rock-salt LaAs (Fm-3m), (001) surface, 6.2 Å film by r2SCAN → specific surface energy 0.62 J/m²
ordered Ga0.5Al0.5Sb (Cm, monoclinic) by PET-OMat-S (machine-learned potential) → bulk modulus K 47 GPa
Ge6NbTa2 (C222, orthorhombic), (001) facet, 20.2 Å film by PET-MAD-S 1.6 (machine-learned potential) → specific surface energy 1.71 J/m²
MoN (P63/mmc) by PBEsol → electronic density of states near the Fermi level (within about 0.4 eV) 0.401 states/eV per atom